crystal; space group; system; method; remark; result
amorphous Ga-Zn oxide (Ga:Zn = 2:1); -; "O atom (bonded to 2 Ga and 1 Zn; 3.60 Å from the defect) at an O vacancy holding one H (charge +1; as H on metal; the missing O was bonded to 3 Ga; nearest metals Ga at 1.8 Å, Ga at 1.9 Å, Ga at 2.8 Å, Ga at 3.5 Å and Ga at 3.7 Å)"; HSE06 on r²SCAN geometries; "such values missed their lab check; a learned potential made the glass; includes a lasting rearrangement of the glass"; electric quadrupole coupling constant C_Q of the O-17 nucleus 5.11 MHz
bare monoclinic HfO2(-111); -; Cl atom (bonded to 2 Hf of the surface) of reacted SiMe2Cl2 (split into C2H6ClSi (on Hf and O) and Cl (on Hf)), coverage 0.76 per nm²; r²SCAN+rVV10; other products may be lower; "d_min(Cl_ads–Hf_surf) 2.61 Å; max. Cl-Hf bond length (adsorbate-substrate) 2.96 Å; height z (z = 0 at the top heavy atom of the adsorbate-free surface) 0.9 Å"
O dangling bond (backed by two Hf) with F in place of the O near the interface of amorphous HfO2 on monolayer MoS2; -; in the amorphous HfO₂, 1.2 Å away from interface 1; r²SCAN+rVV10; "one site in one model; not checked against measurements"; passivation reaction energy (negative if exothermic) exchanging atoms with F2 molecules and O2 molecules (Fermi level at mid-gap of monolayer MoS2) -2.25 eV
ferroelectric orthorhombic (Pca2_1) Hf₀.₅Zr₀.₅O₂(001) sandwiched between RuAl(110) electrodes under short-circuit conditions; -; 8 cation planes thick, ordered alloy, CsCl-type RuAl strained to fit the film, abrupt single-domain model, polarization counted from cubic fluorite, with 1/2 O removed and 1/2 F added for each outermost cation at its top interface, polarized toward the top interface; RPBE on r²SCAN+rVV10 geometries; not checked against measurements; n-type Schottky barrier shift at the top interface with respect to the stoichiometric case 0.53 eV
a Ge dangling bond (backed by three O) near the interface of nitrided GeO2 on Ge(001); -; 5.1 Å into the amorphous GeO2 from interface 1, total charge 0, reaction: Ge• + H2O → Ge-OH + H; LC-ωPBE; "one path at one site in one model; the released atom ends up bonded, not free; an end point may not be fully relaxed; not checked against measurements"; relative energy of the initial state (zero: separated neutral dangling bond and H₂O gas molecule) -0.11 eV
reaction Ti(N(CH3)2)2Cl2* → Ti(N(CH3)2)Cl2* + N(CH3)2* on Al-terminated Al3Ti(110) precovered with 2.9 N(CH3)2 per nm²; -; supercell area of 1.4 nm²; harmonic transition-state theory on rev-vdW-DF2; "this method missed its lab check on clean surfaces' barriers; the layer rearranges into a higher form than its reference, and a lower one may exist; may be too fast, as any rise to the separated fragments isn't counted"; "log10 kf(200 °C) in s⁻¹ -0.1; log10 kf(300 °C) in s⁻¹ 2.0; log10 kf(400 °C) in s⁻¹ 3.4; common logarithm of the reaction probability per surface collision from the gas phase at 300 °C, layer blocking not included -14.4"
wurtzite Al₀.₆₇Sc₀.₃₃N with 2.08% Si on the cation sublattice and 2.08% C on the anion sublattice; -; stress-free, Al₃₁Sc₁₆SiCN₄₇ SQS supercell, one configuration; r²SCAN+rVV10; -; internal parameter u averaged over the cell 0.3961
gaseous GaMe(OAc); -; name: (acetato)(methyl)gallium; binary-encounter-Bethe (BEB) theory on Hartree-Fock orbitals with an ωB97M-V threshold; this method missed its lab check; maximum total electron ionization cross section σ_max 12.5 Å²
cubic BAs; F-43m; Ag on B's site; DFT (r2SCAN); the spin is unsure; "unpaired electron count at charge +1 1; unpaired electron count at charge 0 0.0; unpaired electron count at charge -1 1; unpaired electron count at charge -2 0.0; Ag site-projected magnetic moment inside the PAW augmentation sphere, defect charge -1 0.15 μ_B"
protonolysis reaction MoO(OH)Cl₃(g) + H₂O(g) → MoO(OH)₂Cl₂(g) + HCl(g); -; -; CCSD(T)//ωB97X-D3(BJ); "the same calculation in ωB97M-V missed its lab check on activation energies; its basis overbinds saddles with such heavy atoms, so the barrier is probably too low"; enthalpy of activation at 298 K (singlet pathway, from separated reactants) 0.7 kJ/mol
β-Si3N4(10-10) with 4.5 NH2 and 4.5 NH per nm²; -; band of the symmetric N-H stretch of hydrogen-bonded NH2 bonded to Si (2 modes per cell) at the reacting site before the step N-H* + SiMe3(NMe2) → N-SiMe3* + HNMe2, 1.3 nm² cell; HSE06-D3(BJ); -; mean bond length ⟨r⟩ of the stretching bonds 1.015 Å
beta-Ga2O3; C2/m; Fe on Ga's site next to Zn on Ga's site, charge +1, spin 3/2, on the Ga site with 4 O at a mean 1.84 Å and the Ga site with 6 O at a mean 2.00 Å, about C1 symmetry, nucleus: Fe with 6 O at 1.72 to 2.00 Å, part of the defect and with the most spin; hybrid DFT (HSE06); the ground state is unsure; "Voronoi atomic spin population ρ 2.757 electrons; s-projected spin magnetization within the atom's PAW sphere 0.015 electrons; site-projected net spin of p character (PAW sphere) 0.023 electrons; Nd↑ − Nd↓ in the atom's PAW sphere 2.694 electrons"
α-AlF₃(011̄2) at the hexacoordinated surface site; -; reaction AlBr* + F* + HBr(g) → AlBr2* + HF(g) at a top Al atom (originally bonded to 6 F), 1.92 nm² supercell; ωB97M-V//r²SCAN+rVV10; "not checked against measurements; a state may be metastable"; ΔE of ligand uptake 0.86 eV
a free-standing (110) film of 2 cation layers cut from tetragonal (P42/nmc) ZrO2; -; indexed on a 3.6 × 3.6 × 5.2 Å cell, in-plane lattice relaxed, with areas as cut, bare; LDA on r²SCAN+rVV10 geometries; not checked against measurements; energy of the parent bulk crystal relative to the bulk monoclinic (P21/c) phase 54.7 meV per cation
RhOCp adsorbed on Rh(100); -; -; RPBE//rev-vdW-DF2; "the same calculation in rev-vdW-DF2 missed its lab check; a bond is so stretched that an adsorbate may be little more than its pieces"; E_form using solid Rh and CH₄, H₂O and H₂ gases as references 6.82 eV
a-In-Zn-O (cation ratio In:Zn = 1:1); -; "O atom (bonded to 1 In and 3 Zn; 2.96 Å from the defect) at an O vacancy holding one H (charge -1; as H on metal; the missing O was bonded to 1 In and 2 Zn; nearest metals Zn at 1.7 Å, Zn at 1.9 Å, In at 2.1 Å, Zn at 3.3 Å and Zn at 3.5 Å)"; DFT (r2SCAN); "not checked against measurements; a learned potential made the glass; it may ionize in a larger cell; metals trap two of the electrons, and in HSE06 such forms are almost never as stable as charge +1; without the cell's charged background, about 0.2 eV higher per unit of positive charge; with the core hole its sign may differ"; "initial-state oxygen 1s core-electron binding energy minus its mean value in the film without defects 0.30 eV; initial-state O 1s core-level binding energy shift relative to the same atom in the defect-free structure 0.39 eV"